DFT results

Task: estimate the DFT (r2SCAN) result for a Zn atom (bonded to 4 O; to 5 O without the defect; 2.59 Å from the defect) at an O vacancy (charge +2; the missing O was bonded to 2 In and 2 Zn; nearest metals Zn at 2.0 Å, In at 2.2 Å, In at 2.5 Å, Zn at 2.6 Å and Ga at 3.1 Å) in InGaZnO4 with an amorphous structure (remark: such values missed their lab check; a learned potential made the glass; includes a lasting rearrangement of the glass).
Answer: ⁶⁷Zn quadrupolar coupling constant C_Q -15.1 MHz and η (EFG) 0.81